First-principles data

Cd1 Mn1 Se1 Te1 (Cm, #8), under uniaxial strain of +0.75% in the [100] direction | r2SCAN | computed band gap: 0.99 eV